Calculated properties

Sn3Ge9Si4 (P3m1, no. 156) / DFT-PBEsol / lattice constant a 4.083 Å / lattice constant c 26.80 Å
SiGe5C6 (P31m, no. 157), P_{C} defect (site 2 of 3), 1 out of 18 / DFT-r2SCAN / lattice constant a 5.613 Å / lattice constant c 5.298 Å / mean distance from the doped site to its 4 nearest neighbours 2.229 Å / change in volume per atom 3.449 %
TiPb2S6 (P-3m1), Ga substituting for Pb, 1 in 8 / PBE+D3(BJ) / lattice constant a 3.670 Å / lattice constant c 16.43 Å / mean distance from the doped site to its 6 nearest neighbours 2.486 Å / change in volume per atom -3.554 %
MgZn5O6 (magnesium zinc oxide) (P2, no. 3), Cl_{O} defect (next to 4 Zn), 1 out of 12 / DFT-r2SCAN / lattice constant a 4.649 Å / lattice constant b 4.654 Å / lattice constant c 7.352 Å / mean distance from the doped site to its 4 nearest neighbours 2.377 Å / change in volume per atom 5.971 %